BeMgGe₂As₄ [I-42m]
functional: BEEF-vdW
E_f: -0.17 eV/atom